Relaxed structures from a DFT study of Ge on Si's site at the C core of the Lomer edge dislocation in SiC (F-43m)

They can include metastable forms and reference structures, such as a clean host or a free molecule. Learned potentials proposed many of the starting structures, and made any amorphous part.

The defect in the dipole's cell (C280GeSi279, charge +2), relaxed in r2SCAN:
560
Lattice="15.3561 -15.482 -1.5404 15.3562 15.482 1.5401 0 0 12.3218" pbc="T T T"
C 23.545 -3.73 -0.051
Si 15.322 -13.82 0.002
C 13.919 -12.653 0.001
C 16.972 -12.726 0.001
Si 15.752 -9.399 0
Si 18.831 -9.443 0
Si 12.741 -9.323 0.001
Si 9.731 -9.209 0
C 20.433 -8.354 0
C 14.278 -8.267 -0.001
C 17.315 -8.306 -0.001
C 8.189 -8.196 0
C 11.273 -8.209 0
Si 6.648 -5.162 0
Si 9.727 -5.163 0
Si 12.736 -5.075 -0.001
Si 15.732 -4.991 -0.001
Si 18.821 -4.951 -0.001
Si 21.964 -4.889 -0.007
Si 25.126 -4.89 -0.007
C 8.188 -4.178 0
C 5.177 -4.059 0.001
C 11.2 -4.059 -0.001
C 14.164 -3.904 -0.001
C 17.213 -3.859 -0.001
C 20.338 -3.79 -0.001
C 26.751 -3.791 0.002
Si 7.036 -1.042 0
Si 9.339 -1.042 0
Si 4.184 -0.676 0.001
Si 12.19 -0.675 -0.001
Si 1.134 -0.581 0.002
Si 15.241 -0.581 -0.002
Si 18.346 -0.515 -0.003
Si 28.743 -0.515 0.001
Si 21.528 -0.354 -0.009
Si 25.562 -0.354 -0.006
C 15.073 -14.904 1.542
Si 14.079 -11.566 1.542
Si 17.129 -11.632 1.541
C 18.762 -10.562 1.54
C 15.667 -10.491 1.54
C 12.678 -10.377 1.54
Si 8.188 -7.184 1.54
Si 11.275 -7.189 1.54
Si 14.29 -7.199 1.54
Si 17.328 -7.194 1.54
Si 20.437 -7.205 1.54
Si 23.545 -7.209 1.54
C 6.641 -6.177 1.541
C 9.736 -6.177 1.54
C 12.781 -6.12 1.539
C 15.788 -6.083 1.539
C 18.867 -6.075 1.539
C 21.989 -6.036 1.54
Si 8.188 -3.175 1.54
Si 5.251 -3.018 1.541
Si 11.125 -3.019 1.539
Si 14.036 -2.822 1.539
Si 17.087 -2.759 1.539
Si 20.235 -2.667 1.539
Si 26.856 -2.667 1.541
Ge 23.546 -2.511 1.54
C 6.771 -2.049 1.541
C 9.606 -2.049 1.54
C 3.933 -1.756 1.542
C 12.442 -1.754 1.539
C 15.458 -1.666 1.539
C 18.545 -1.607 1.539
C 28.544 -1.608 1.542
C 21.696 -1.439 1.539
C 25.394 -1.439 1.541
Si 6.242 1.438 1.541
Si 10.131 1.44 1.54
Si 3.056 1.6 1.542
Si 13.318 1.601 1.539
Si 16.41 1.663 1.539
Si 19.433 1.759 1.539
Si 27.657 1.759 1.542
Si 22.256 2.08 1.539
Si 24.834 2.08 1.541
C 8.189 2.409 1.54
C 4.784 2.654 1.541
C 11.593 2.654 1.54
C 14.761 2.755 1.54
C 17.815 2.829 1.54
C 20.705 3.044 1.54
C 26.386 3.044 1.541
C 23.545 3.32 1.54
Si 6.624 5.945 1.54
Si 9.753 5.946 1.54
Si 12.902 6.039 1.54
Si 15.981 6.084 1.54
Si 18.992 6.16 1.54
Si 22.002 6.273 1.54
C 8.188 7.109 1.54
C 11.3 7.127 1.54
C 14.418 7.175 1.541
C 17.455 7.214 1.541
C 20.461 7.273 1.541
Si 18.996 10.408 1.541
Si 12.912 10.531 1.541
Si 16 10.491 1.541
C 14.519 11.622 1.542
C 17.568 11.577 1.542
Si 15.321 -13.82 3.083
C 13.919 -12.653 3.082
C 16.971 -12.726 3.081
Si 15.752 -9.399 3.081
Si 18.831 -9.443 3.08
Si 12.741 -9.323 3.081
Si 9.731 -9.209 3.081
C 20.433 -8.354 3.081
C 14.278 -8.267 3.08
C 17.315 -8.306 3.08
C 8.189 -8.196 3.081
C 11.273 -8.209 3.08
Si 6.648 -5.162 3.081
Si 9.727 -5.163 3.08
Si 12.736 -5.075 3.08
Si 15.732 -4.991 3.08
Si 18.821 -4.951 3.08
Si 21.964 -4.889 3.087
Si 25.126 -4.89 3.088
C 8.188 -4.178 3.081
C 5.177 -4.059 3.082
C 11.2 -4.059 3.079
C 14.164 -3.904 3.079
C 17.213 -3.859 3.079
C 20.338 -3.79 3.079
C 26.751 -3.791 3.081
C 23.545 -3.73 3.132
Si 7.036 -1.042 3.081
Si 9.339 -1.042 3.08
Si 4.184 -0.676 3.082
Si 12.19 -0.675 3.08
Si 1.134 -0.582 3.083
Si 15.241 -0.581 3.079
Si 18.346 -0.515 3.08
Si 28.743 -0.515 3.083
Si 21.528 -0.354 3.087
Si 25.562 -0.354 3.089
C 5.904 0.379 3.081
C 10.471 0.38 3.08
C 2.804 0.517 3.082
C 13.572 0.518 3.08
C 16.659 0.579 3.08
C 19.751 0.679 3.083
C 27.338 0.679 3.085
C 22.727 1.067 3.08
C 24.362 1.067 3.082
Si 8.188 3.58 3.081
Si 4.912 3.762 3.081
Si 11.465 3.762 3.08
Si 14.603 3.85 3.08
Si 17.653 3.917 3.08
Si 20.609 4.096 3.08
Si 26.481 4.096 3.082
Si 23.545 4.284 3.08
C 6.598 4.782 3.081
C 9.779 4.782 3.081
C 12.971 4.919 3.081
C 16.066 4.99 3.081
C 19.056 5.105 3.081
C 22.014 5.268 3.08
C 25.076 5.268 3.081
Si 11.297 8.277 3.081
Si 14.405 8.288 3.081
Si 17.442 8.284 3.081
Si 20.457 8.294 3.08
C 9.745 9.445 3.081
C 12.866 9.406 3.082
C 15.944 9.398 3.082
C 18.952 9.362 3.082
Si 14.645 12.723 3.082
Si 17.695 12.66 3.082
C 16.274 13.815 3.082
C 15.07 -14.905 4.622
Si 14.079 -11.566 4.623
Si 17.128 -11.633 4.622
C 18.762 -10.562 4.621
C 15.667 -10.491 4.621
C 12.678 -10.377 4.621
Si 8.188 -7.183 4.621
Si 11.275 -7.189 4.621
Si 14.291 -7.199 4.62
Si 17.328 -7.194 4.62
Si 20.436 -7.208 4.622
Si 23.545 -7.211 4.622
C 6.641 -6.177 4.621
C 9.736 -6.177 4.621
C 12.781 -6.119 4.62
C 15.788 -6.083 4.62
C 18.867 -6.075 4.62
C 21.986 -6.042 4.625
Si 8.188 -3.175 4.621
Si 5.25 -3.018 4.622
Si 11.125 -3.019 4.62
Si 14.038 -2.821 4.619
Si 17.094 -2.759 4.619
Si 20.255 -2.668 4.619
Si 26.835 -2.669 4.622
Si 23.546 -2.545 4.632
C 6.771 -2.049 4.621
C 9.606 -2.049 4.62
C 3.932 -1.756 4.622
C 12.444 -1.755 4.62
C 15.462 -1.666 4.619
C 18.556 -1.609 4.619
C 28.532 -1.61 4.622
C 21.768 -1.478 4.619
C 25.321 -1.479 4.62
Si 6.242 1.438 4.621
Si 10.131 1.44 4.62
Si 3.056 1.6 4.622
Si 13.319 1.601 4.62
Si 16.411 1.663 4.62
Si 19.433 1.759 4.622
Si 27.657 1.759 4.625
Si 22.256 2.081 4.62
Si 24.834 2.081 4.623
C 8.189 2.409 4.621
C 4.783 2.654 4.621
C 11.593 2.654 4.62
C 14.761 2.755 4.62
C 17.815 2.829 4.621
C 20.704 3.045 4.621
C 26.386 3.045 4.622
C 23.545 3.321 4.621
Si 6.624 5.945 4.621
Si 9.753 5.946 4.621
Si 12.902 6.039 4.621
Si 15.981 6.084 4.621
Si 18.992 6.16 4.62
Si 22.002 6.273 4.62
C 8.188 7.109 4.621
C 11.3 7.127 4.621
C 14.418 7.175 4.622
C 17.455 7.214 4.622
C 20.461 7.273 4.621
Si 18.996 10.408 4.622
Si 12.912 10.531 4.622
Si 16 10.491 4.622
C 14.519 11.622 4.622
C 17.568 11.577 4.622
Si 15.319 -13.821 6.163
C 13.917 -12.654 6.162
C 16.97 -12.727 6.162
Si 15.752 -9.398 6.161
Si 18.831 -9.444 6.161
Si 12.741 -9.322 6.162
Si 9.731 -9.209 6.161
C 20.432 -8.356 6.162
C 14.278 -8.267 6.16
C 17.315 -8.306 6.161
C 8.189 -8.195 6.161
C 11.273 -8.209 6.161
Si 6.648 -5.162 6.161
Si 9.727 -5.163 6.161
Si 12.737 -5.075 6.16
Si 15.733 -4.99 6.16
Si 18.822 -4.95 6.16
Si 21.967 -4.883 6.162
Si 25.123 -4.883 6.163
C 8.188 -4.178 6.161
C 5.177 -4.059 6.162
C 11.2 -4.059 6.16
C 14.165 -3.904 6.16
C 17.215 -3.859 6.159
C 20.339 -3.79 6.16
C 26.75 -3.791 6.162
C 23.545 -3.694 6.168
Si 7.036 -1.042 6.161
Si 9.339 -1.042 6.161
Si 4.182 -0.676 6.162
Si 12.191 -0.675 6.16
Si 1.131 -0.582 6.163
Si 15.243 -0.581 6.159
Si 18.351 -0.516 6.159
Si 28.737 -0.517 6.163
Si 21.548 -0.368 6.16
Si 25.542 -0.368 6.162
C 5.903 0.379 6.162
C 10.472 0.38 6.16
C 2.803 0.517 6.162
C 13.573 0.518 6.16
C 16.662 0.577 6.16
C 19.759 0.674 6.16
C 27.33 0.673 6.162
C 22.729 1.066 6.16
C 24.361 1.066 6.162
Si 8.188 3.58 6.161
Si 4.911 3.762 6.162
Si 11.465 3.762 6.161
Si 14.604 3.85 6.161
Si 17.654 3.917 6.161
Si 20.609 4.096 6.16
Si 26.481 4.096 6.162
Si 23.545 4.284 6.161
C 6.598 4.782 6.161
C 9.779 4.782 6.161
C 12.971 4.919 6.161
C 16.066 4.99 6.162
C 19.056 5.105 6.161
C 22.014 5.268 6.161
C 25.076 5.268 6.161
Si 11.298 8.274 6.164
Si 14.405 8.288 6.162
Si 17.442 8.284 6.162
Si 20.457 8.294 6.161
C 9.748 9.439 6.166
C 12.866 9.406 6.162
C 15.944 9.398 6.162
C 18.952 9.362 6.162
Si 14.638 12.722 6.162
Si 17.693 12.66 6.162
C 16.27 13.814 6.162
C 15.07 -14.905 7.703
Si 14.079 -11.566 7.702
Si 17.128 -11.633 7.702
C 18.761 -10.563 7.701
C 15.667 -10.491 7.701
C 12.678 -10.377 7.701
Si 8.188 -7.183 7.701
Si 11.275 -7.189 7.701
Si 14.291 -7.199 7.701
Si 17.328 -7.194 7.701
Si 20.436 -7.206 7.701
Si 23.545 -7.21 7.701
C 6.641 -6.177 7.702
C 9.737 -6.177 7.701
C 12.781 -6.119 7.7
C 15.789 -6.082 7.7
C 18.868 -6.075 7.7
C 21.988 -6.038 7.701
Si 8.188 -3.175 7.701
Si 5.25 -3.018 7.702
Si 11.125 -3.018 7.7
Si 14.038 -2.821 7.7
Si 17.095 -2.759 7.7
Si 20.256 -2.668 7.7
Si 26.834 -2.669 7.702
Si 23.546 -2.542 7.701
C 6.771 -2.049 7.702
C 9.606 -2.049 7.701
C 3.931 -1.756 7.702
C 12.444 -1.755 7.7
C 15.463 -1.667 7.7
C 18.558 -1.61 7.7
C 28.531 -1.611 7.703
C 21.771 -1.479 7.7
C 25.319 -1.48 7.702
Si 6.242 1.438 7.702
Si 10.132 1.439 7.701
Si 3.055 1.6 7.702
Si 13.319 1.6 7.7
Si 16.412 1.662 7.7
Si 19.436 1.755 7.7
Si 27.653 1.755 7.703
Si 22.256 2.08 7.7
Si 24.834 2.079 7.702
C 8.189 2.409 7.701
C 4.783 2.654 7.702
C 11.593 2.653 7.701
C 14.762 2.755 7.701
C 17.817 2.828 7.701
C 20.705 3.044 7.701
C 26.386 3.044 7.702
C 23.545 3.32 7.701
Si 6.624 5.944 7.702
Si 9.753 5.945 7.702
Si 12.902 6.038 7.702
Si 15.981 6.084 7.701
Si 18.992 6.161 7.7
Si 22.002 6.274 7.701
C 8.188 7.108 7.702
C 11.301 7.125 7.702
C 14.418 7.175 7.702
C 17.455 7.215 7.702
C 20.461 7.274 7.702
Si 18.995 10.408 7.702
Si 12.911 10.532 7.702
Si 15.999 10.492 7.702
C 14.518 11.622 7.703
C 17.567 11.577 7.703
Si 15.321 -13.82 9.242
C 13.919 -12.653 9.241
C 16.971 -12.727 9.242
Si 15.752 -9.399 9.241
Si 18.831 -9.444 9.241
Si 12.741 -9.323 9.242
Si 9.731 -9.209 9.242
C 20.432 -8.356 9.24
C 14.278 -8.267 9.24
C 17.315 -8.306 9.241
C 8.189 -8.196 9.241
C 11.273 -8.209 9.241
Si 6.648 -5.162 9.242
Si 9.727 -5.163 9.241
Si 12.737 -5.075 9.24
Si 15.733 -4.99 9.24
Si 18.822 -4.95 9.24
Si 21.967 -4.883 9.239
Si 25.123 -4.883 9.24
C 8.188 -4.178 9.242
C 5.177 -4.059 9.243
C 11.2 -4.059 9.24
C 14.165 -3.904 9.24
C 17.215 -3.859 9.24
C 20.339 -3.79 9.24
C 26.75 -3.791 9.242
C 23.545 -3.694 9.234
Si 7.036 -1.042 9.242
Si 9.339 -1.042 9.241
Si 4.182 -0.676 9.243
Si 12.191 -0.675 9.24
Si 1.131 -0.582 9.243
Si 15.243 -0.581 9.24
Si 18.351 -0.516 9.24
Si 28.737 -0.517 9.243
Si 21.548 -0.368 9.24
Si 25.542 -0.368 9.243
C 5.903 0.379 9.242
C 10.472 0.38 9.241
C 2.803 0.517 9.243
C 13.573 0.518 9.241
C 16.662 0.578 9.24
C 19.759 0.674 9.24
C 27.33 0.673 9.242
C 22.729 1.066 9.24
C 24.361 1.066 9.242
Si 8.188 3.579 9.242
Si 4.911 3.761 9.242
Si 11.465 3.761 9.241
Si 14.604 3.849 9.241
Si 17.654 3.917 9.24
Si 20.609 4.096 9.24
Si 26.481 4.096 9.242
Si 23.545 4.284 9.241
C 6.598 4.781 9.242
C 9.779 4.781 9.241
C 12.971 4.918 9.241
C 16.066 4.99 9.241
C 19.056 5.105 9.241
C 22.014 5.268 9.241
C 25.076 5.268 9.241
Si 11.297 8.276 9.242
Si 14.405 8.288 9.242
Si 17.442 8.284 9.242
Si 20.457 8.295 9.241
C 9.745 9.444 9.242
C 12.865 9.406 9.242
C 15.944 9.399 9.243
C 18.952 9.363 9.243
Si 14.637 12.722 9.243
Si 17.692 12.66 9.243
C 16.269 13.814 9.243
C 15.073 -14.904 10.783
Si 14.079 -11.566 10.782
Si 17.129 -11.632 10.782
C 18.762 -10.562 10.782
C 15.667 -10.491 10.781
C 12.678 -10.377 10.781
Si 8.188 -7.184 10.782
Si 11.275 -7.189 10.782
Si 14.291 -7.199 10.781
Si 17.327 -7.194 10.781
Si 20.436 -7.208 10.779
Si 23.545 -7.211 10.78
C 6.641 -6.177 10.782
C 9.736 -6.177 10.781
C 12.781 -6.12 10.78
C 15.788 -6.083 10.78
C 18.867 -6.076 10.78
C 21.986 -6.042 10.777
Si 8.188 -3.175 10.782
Si 5.25 -3.018 10.783
Si 11.125 -3.019 10.781
Si 14.038 -2.821 10.78
Si 17.094 -2.759 10.78
Si 20.255 -2.668 10.781
Si 26.835 -2.669 10.783
Si 23.546 -2.545 10.77
C 6.771 -2.049 10.782
C 9.606 -2.049 10.781
C 3.932 -1.756 10.783
C 12.444 -1.755 10.781
C 15.462 -1.666 10.78
C 18.556 -1.609 10.78
C 28.532 -1.61 10.783
C 21.768 -1.478 10.782
C 25.321 -1.479 10.784
Si 6.242 1.438 10.782
Si 10.131 1.439 10.781
Si 3.056 1.6 10.783
Si 13.319 1.601 10.781
Si 16.411 1.663 10.78
Si 19.433 1.759 10.778
Si 27.657 1.759 10.781
Si 22.256 2.081 10.779
Si 24.834 2.081 10.782
C 8.189 2.409 10.782
C 4.783 2.654 10.782
C 11.593 2.653 10.781
C 14.762 2.755 10.781
C 17.815 2.829 10.78
C 20.704 3.045 10.78
C 26.386 3.045 10.781
C 23.545 3.321 10.781
Si 6.624 5.944 10.781
Si 9.753 5.945 10.781
Si 12.902 6.038 10.781
Si 15.981 6.084 10.782
Si 18.992 6.16 10.781
Si 22.002 6.273 10.781
C 8.188 7.108 10.781
C 11.301 7.125 10.781
C 14.418 7.175 10.782
C 17.455 7.214 10.782
C 20.461 7.273 10.782
Si 18.995 10.408 10.783
Si 12.911 10.532 10.783
Si 15.999 10.492 10.783
C 14.518 11.622 10.783
C 17.567 11.577 10.783
C 5.904 0.379 12.323
C 10.471 0.38 12.321
C 2.804 0.517 12.323
C 13.572 0.518 12.321
C 16.659 0.579 12.32
C 19.752 0.679 12.317
C 27.338 0.679 12.319
C 22.727 1.067 12.32
C 24.362 1.067 12.322
Si 8.188 3.58 12.322
Si 4.911 3.762 12.322
Si 11.465 3.762 12.322
Si 14.603 3.85 12.321
Si 17.653 3.917 12.32
Si 20.609 4.096 12.32
Si 26.481 4.096 12.323
Si 23.545 4.284 12.322
C 6.598 4.782 12.322
C 9.779 4.782 12.322
C 12.971 4.919 12.322
C 16.066 4.99 12.322
C 19.056 5.104 12.322
C 22.014 5.268 12.321
C 25.076 5.268 12.322
Si 11.298 8.274 12.32
Si 14.405 8.288 12.323
Si 17.442 8.284 12.322
Si 20.457 8.294 12.322
C 9.748 9.439 12.318
C 12.866 9.406 12.323
C 15.944 9.398 12.323
C 18.952 9.362 12.323
Si 14.638 12.722 12.324
Si 17.693 12.66 12.323
C 16.27 13.814 12.324
